DFT results

Compound  Space group  Method  Remark  Result  experiment
Ga3AlN4  Cm  MACE-MPA-0 (machine-learned potential)  -  V/N 12.2 Å3/atom  -
CsRb2PF6  R3, rhombohedral  HSE06  -  ΔE_f -2.54 eV per atom  -
TiGe3N4O2  P1  r2SCAN+D3(BJ)  doubtful: it includes the strain energy of another functional's geometry  ΔE_f -0.99 eV per atom  -
MgTiAuPt  F-43m  PBEsol  -  V/N 16.1 Å3/atom  -
V3Mo3Ni2  R32  PET-OMat-S (machine-learned potential)  -  V/N 13.6 Å3/atom  -
Cu4Mg2SiGeS8  Pm  r2SCAN+rVV10  -  harmonic mean of the directional hole effective masses 0.762 m_0  -
NaAlSbH  R3m, rhombohedral  AK13  doubtful  harmonic mean of the directional hole effective masses 0.316 m_0  -
MgRuSn  Pmmm, orthorhombic  HISS  -  incompressibility 109 GPa  -
W3CuAl2  P2/m, monoclinic  PBEsol  -  lowest Γ-point phonon frequency excluding acoustic modes (imaginary reported as negative) -32.92 1/cm  -
LaMnSi3  I4mm, tetragonal  PBEsol  -  C33 185.2 GPa; C44 62.68 GPa; Hill-averaged Poisson ratio 0.270; polycrystalline P-wave velocity 6.016 km/s; polycrystalline shear wave velocity 3.376 km/s; elastic Debye temperature θ_D 434.8 K  -
LuZn2In  Fm-3m, cubic  PBEsol  doubtful  orientationally averaged unscreened plasma frequency 4.204 eV  -
LuO2  C2/m, monoclinic  optB88-vdW  -  V/N 12.3 Å3/atom  -
MgSiPAs  I212121, orthorhombic  r2SCAN+D3(BJ)  -  harmonic mean of the directional hole effective masses 0.319 m_0  -
La2Ag3Zn  Cm, monoclinic  AM05  -  average DOS within approximately ±0.2 eV of the Fermi level 0.813 states/eV per atom  -
PdCd  Pnma, orthorhombic  SG4  -  average DOS within approximately ±0.2 eV of the Fermi level 0.398 states/eV per atom  -
Ba2SiO4  P21/m, monoclinic  PBEsol  -  ΔE_f -3.01 eV per atom  Ba2SiO4 (Pnma): formation enthalpy = -549.03 kcal/mol, or -3.4012 eV/atom (298 K)